r2SCAN+rVV10 and r2SCAN predicts that Si2Te3S (Cm, No. 8) has a wavenumber of the most intense Raman band of 146 cm⁻¹, an area % of the strongest Raman peak of 34, a Raman efficiency dS/dΩ of the most intense line of 6500 ×10⁻⁹ per cm per sr, a total Raman scattering efficiency of 19000 ×10⁻⁹ per cm per sr and an average high-frequency dielectric constant ε∞ of 6.21.
DFT-r2SCAN gives marcasite-type RuTe2 (Pnnm) (at 300 K) a 50% thermal conductivity accumulation frequency at 100 nm grain size of 98 cm⁻¹ and a 90% thermal conductivity accumulation frequency at 100 nm grain size of 163 cm⁻¹.
PBEsol with spin–orbit coupling gives the palladium thallium phosphide Pd5TlP (P4/mmm, No. 123) a resistivity ρa at T = 300 K of 16 μΩ cm and an electrical resistivity along the c axis at 300 K of 9.2 μΩ cm.
r2SCAN with spin–orbit coupling gives electrons in cesium carbonate (Pnma, No. 62) a Seebeck coefficient S at T = 300 K and doping concentration 1e+18 cm⁻³ of -423 μV K⁻¹, a Seebeck coefficient S at T = 300 K and doping concentration 1e+19 cm⁻³ of -231 μV K⁻¹ and a Seebeck coefficient S at T = 300 K and doping concentration 1e+20 cm⁻³ of -79 μV K⁻¹.
r2SCAN+U predicts that Cr4OF11 (C2, No. 5) (calculated at 600 K) has a 50% thermal conductivity accumulation frequency at 100 nm grain size of 95 cm⁻¹ and a 90% thermal conductivity accumulation frequency at 100 nm grain size of 241 cm⁻¹.
r2SCAN+rVV10 and r2SCAN predicts that the tantalum iridium selenide TaIrSe4 (Cm, No. 8) has a C44 of 47.8 GPa, a C55 of 10.6 GPa, a C66 of 20.6 GPa, a C15 of 3.5 GPa, a C25 of -5.4 GPa and a C35 of -33.9 GPa.
r2SCAN+rVV10 gives cesium magnesium bromide (P63/mmc, No. 194) (calculated at 300 K) a percentage ratio of third-order to harmonic forces under classical thermal sampling of 24, a four-phonon percentage of the total scattering rate of heat-carrying phonons of 22 and a tunnelling contribution as a percentage of thermal conductivity of 11.
HSE06 with spin–orbit coupling predicts that the Ir-Al compound IrAl3 (P63/mmc, No. 194) has an intrinsic carrier concentration at 300 K of 2.1e+21 per cm³, an intrinsic carrier concentration at 600 K of 2.1e+21 per cm³ and an intrinsic carrier concentration at 900 K of 2.1e+21 per cm³.
r2SCAN+rVV10 and r2SCAN predicts that the barium yttrium copper selenide BaYCuSe3 (Cmcm, No. 63) has an average longitudinal optical (LO) phonon energy of 23 meV.
DFT-r2SCAN predicts that MgZnNI (Pnma, No. 62) has a first moment of the normalized magnesium partial phonon density of states of 243 cm⁻¹, a first moment of the normalized zinc partial phonon density of states of 167 cm⁻¹, a first moment of the normalized nitrogen partial phonon density of states of 538 cm⁻¹ and a first moment of the normalized iodine partial phonon density of states of 79 cm⁻¹.
r2SCAN+U predicts that CaNiP2O7 (P-1, No. 2) (calculated at 300 K) has a median phonon MFP for thermal transport of 18 nm, a median group velocity vg of the heat carriers of 3.3 km/s and a median phonon scattering time for heat-carrying modes of 5.1 ps.
r2SCAN+U and HSE06 gives BaCo(CO3)F2 (P63, No. 173) a maximum squared thickness-shear coupling factor of 0.4 %, a highest e31,f under substrate clamping of 0.12 C/m2 and a largest energy harvesting figure of merit e31,f²/ε of 0.16 GPa.